Simulation summary

Crystal; Case; Method; Remark; Result
monoclinic ZrO2; C_i center, charge +4, C1 symmetry, local vibrational mode: the 3rd highest of 4, mostly of atoms other than the defect's C; r²SCAN; "its lab check passed, but had no case like this; the structure may be metastable in r2SCAN"; ω_harm 1092 cm^-1
hydroxylated α-Al2O3(0001) surface with 15.3 bridging OH groups per nm²; band of the O-H stretch of weakly hydrogen-bonded OH bonded to two Al (one mode per cell) at the reacting site after the step O-H* + HfI4 → O-HfI3* + HI, 1.4 nm² surface cell; r2SCAN+rVV10; "such values missed their lab check in r2SCAN+rVV10; the product may have lower forms"; "harmonic vibrational wavenumber ν̃ 3748 cm^-1; harmonic frequency ω of the deuterated analog (D for H) 2730 cm^-1"
α-quartz SiO2; nearest-neighbor O_i–O_i pair, charge -2, C1 symmetry, local vibrational mode: the only one found about its light atoms, shared by the defect's O and O, in a phonon gap; r²SCAN; "its lab check passed, but had no case like this; further local modes may be missing"; ω_harm 927 cm^-1
Si(001)-(2×1) surface terminated with hydrogen except at the reaction site; band of the umbrella of CH3 bonded to Ge (one mode per cell) at the reacting site after the step SiH3CH3(g) → SiH3* + CH3* (at the two atoms of one dimer (bare Ge and bare Ge)), 2.4 nm² surface cell; PBEsol; the product may have lower forms; harmonic vibrational wavenumber ν̃ 1178 cm^-1
(3 OH + H2O)/GaN(0001) with one adsorbate atop every surface Ga; band of the rock of OH2 bonded to Ga (3 modes per cell), 1.0 nm² surface cell; PBEsol; the slab has an unscreened polarization field; harmonic band position averaged over modes with intensities as weights 1212 cm^-1
4H-SiC; nearest-neighbor Be_Si–O_i pair, 4H polytype, charge -2, Cs symmetry, local vibrational mode: the highest of 5, mainly a stretch of C-O; r²SCAN; -; "ω_harm 1177 cm^-1; harmonic wavenumber after ¹⁶O → ¹⁸O isotopic substitution of the defect's oxygen 1147 cm^-1; harmonic wavenumber for ¹²C → ¹³C isotopic substitution at a site 1.42 Å from the O atom of the defect 1158 cm^-1"
hydroxyl-terminated monoclinic HfO2(-111) with 2.3 terminal and 2.3 bridged OH per nm²; band of the O-H stretch of OH bonded to two Hf (one mode per cell) at the reacting site after the step O-H* + HfCl4 → O-HfCl3* + HCl, 1.3 nm² surface cell; PBEsol; "such values missed their lab check in r2SCAN+rVV10; the product may have lower forms"; harmonic vibrational wavenumber ν̃ 3657 cm^-1
a-Ta2O5 surface at a coverage of 4.7 OH/nm²; "band of the bend of OH bonded to Ta (the highest in wavenumber of 3 such; one mode per cell), 1.3 nm² surface cell"; r2SCAN+rVV10; "such values missed their lab check in r2SCAN+rVV10; one small patch, and a learned potential made the glass"; "harmonic vibrational wavenumber ν̃ 860 cm^-1; harmonic frequency ω of the deuterated analog (D for H) 624 cm^-1"
AlN; nearest-neighbor B_Al–Be_Al pair, charge -1, C1 symmetry, local vibrational mode: the only one, in a phonon gap; HSE06 at r2SCAN's lattice; its lab check passed, but had no case like this; ω_harm 597 cm^-1
β-Si3N4(0001) with 6.0 NH2 and 6.0 NH per nm²; "band of the rock of NH2 bonded to Si (the highest in wavenumber of 3 such; one mode per cell) at the reacting site after the step N-H* + Hf(NEtMe)4 → N-Hf(NEtMe)3* + HNEtMe, 1.5 nm² cell"; rev-vdW-DF2; "such values missed their lab check in r2SCAN+rVV10; the product may have lower forms"; harmonic vibrational wavenumber ν̃ 907 cm^-1
cubic In2O3; nearest-neighbor C_O–H_i pair, charge -1, C1 symmetry, local vibrational mode: the highest of 4, mainly a stretch of C-H; HSE06 at r2SCAN's lattice; -; ω_harm 3065 cm^-1
gaseous PtOCl2⁻; doublet, anion of: dichlorooxoplatinum; ωB97X-D3(BJ); -; "harmonic frequency ω_1 (of 6 modes, lowest first) 104 cm^-1; harmonic frequency ω_2 (of 6 modes, lowest first) 116 cm^-1; harmonic frequency ω_3 (of 6 modes, lowest first) 141 cm^-1; harmonic frequency ω_4 (of 6 modes, lowest first) 333 cm^-1; harmonic frequency ω_5 (of 6 modes, lowest first) 338 cm^-1; harmonic frequency ω_6 (of 6 modes, lowest first) 769 cm^-1"
gaseous HCS⁻; singlet, anion of: thioformyl radical; ωB97X-D3(BJ); -; "harmonic frequency ω_1 (of 3 modes, lowest first) 967 cm^-1; harmonic frequency ω_2 (of 3 modes, lowest first) 1136 cm^-1; harmonic frequency ω_3 (of 3 modes, lowest first) 2787 cm^-1"
gaseous OsBr2; name: osmium dibromide; ωB97X-D3(BJ); -; "harmonic frequency ω_1 (of 4 modes, lowest first) 48 cm^-1; harmonic frequency ω_2 (of 4 modes, lowest first) 48 cm^-1; harmonic frequency ω_3 (of 4 modes, lowest first) 251 cm^-1; harmonic frequency ω_4 (of 4 modes, lowest first) 307 cm^-1"